orthorhombic AgHf₂TeO₈ (space group Cmmm, #65), evaluated at temperature T = 600 K; DFT (r2SCAN); median mean free path of heat-carrying phonons 17 nm; median vg of heat-carrying phonons 2.8 km/s; median phonon scattering time for heat-carrying modes 4.9 ps
BaSrZn2O2Te2 (space group P3m1), holes; HSE06 + SOC; Seebeck coefficient α for a doping density of 1e+18/cm³ at 900 K 572 μV/K; Seebeck coefficient α for a doping density of 1e+19/cm³ at 900 K 375 μV/K; Seebeck coefficient α for a doping density of 1e+20/cm³ at 900 K 187 μV/K; Seebeck coefficient α for a doping density of 1e+21/cm³ at 900 K 65 μV/K
monoclinic copper germanium sulfide (space group Cc, #9); DFT (r2SCAN); upper limit of the phonon spectrum 408 cm-1; frequency of the highest longitudinal optical (LO) mode at the Γ point 408 cm-1; DOS-weighted average phonon frequency ωav 208 cm-1; Debye temperature from the mean lattice vibrational frequency 398 K; largest phonon DOS gap 65 cm-1; vibrational zero-point energy 38.6 meV/atom; vs expt.: Debye temperature 254 K (300 K)
orthorhombic InAsSe₃ (space group Cmc2₁, #36); r2SCAN+rVV10 and r2SCAN; Fröhlich polaron constant α of conduction electrons 0.616; electron polaron stabilization energy 13 meV; electron-polaron mass m_pol 0.25 m_0; hole Fröhlich parameter αh 0.993; h⁺ polaron binding energy 21 meV; m_pol (holes) 0.69 m_0
orthorhombic BaIn₂Te₂S₂ (space group Cccm, #66); r2SCAN+rVV10; heat of formation -1.10 eV per atom
rhombohedral MgCd₄Te₅ (space group R3m, #160); r2SCAN+rVV10 and r2SCAN; longitudinal piezoelectric e constant maximised over direction 0.13 C/m2; piezoelectric coefficient d33 maximized over crystal orientation 3.4 pC/N; highest shear-mode piezoelectric charge coefficient 5.6 pC/N; magnitude of dh 0.1 pC/N; longitudinal g_max 39.6 mV m/N; maximum thickness-mode electromechanical coupling coefficient k_t² 0.3 %
Pb3Zr2TiO9 (space group Cm); DFT (r2SCAN) (remark: signs depend on the cell's orientation); piezoelectric stress constant (e11) 3.24 C/m2; piezoelectric stress constant (e12) 1.59 C/m2; piezoelectric stress constant (e13) -0.74 C/m2; piezoelectric stress constant (e15) 0.55 C/m2; piezoelectric stress constant (e24) -1.53 C/m2; piezoelectric stress constant (e26) 4.60 C/m2
ZnGa2SeS3 (space group P1), holes; r2SCAN + SOC; Seebeck coefficient α for a doping density of 1e+18/cm³ at room temperature 532 μV/K; Seebeck coefficient α for a doping density of 1e+19/cm³ at room temperature 339 μV/K; Seebeck coefficient α for a doping density of 1e+20/cm³ at room temperature 174 μV/K; Seebeck coefficient α for a doping density of 1e+21/cm³ at room temperature 82 μV/K
BaSe2F10 (space group C2/c), holes; r2SCAN + SOC; Seebeck coefficient α for a doping density of 1e+18/cm³ at room temperature 755 μV/K; Seebeck coefficient α for a doping density of 1e+19/cm³ at room temperature 556 μV/K; Seebeck coefficient α for a doping density of 1e+20/cm³ at room temperature 359 μV/K; Seebeck coefficient α for a doping density of 1e+21/cm³ at room temperature 166 μV/K
monoclinic Hf₂TiNi₂Pd₂As₄ (space group Pm, #6), evaluated at temperature T = 600 K; DFT (r2SCAN); 50% thermal conductivity accumulation frequency 44 cm-1; 90% thermal conductivity accumulation frequency 87 cm-1
BaSrTeSe (space group R3m), at 600 K; r2SCAN+rVV10; median mean free path of heat-carrying phonons 13 nm; median vg of heat-carrying phonons 1.8 km/s; median phonon scattering time for heat-carrying modes 6.5 ps
tetragonal SrPdF₄ (space group I4/mcm, #140); DFT (r2SCAN); frequency of the strongest IR mode 477 cm-1; IR intensity of the most intense mode 389 km/mol; total IR intensity 1246 km/mol; highest polar LO phonon frequency 561 cm-1